Calculated properties

Compound & Symmetry & Method & Result \\
\hline
Ge1 Pd5 & C2/m, No. 12 & r²SCAN & imaginary part of the interband dielectric function at 0.5 eV 69; imaginary part of the interband dielectric function at 0.75 eV 47; imaginary part of the interband dielectric function at 1 eV 37; imaginary part of the interband dielectric function at 1.25 eV 31; imaginary part of the interband dielectric function at 1.5 eV 23; imaginary part of the interband dielectric function at 2 eV 16 \\
MgCl$_2$·4H$_2$O & Pbcn, No. 60 & r2SCAN+rVV10 & average Bader volume of Mg 4.9 Å³; average Bader volume of O 17.7 Å³; average Bader volume of H 2.1 Å³; average Bader volume of Cl 32.4 Å³ \\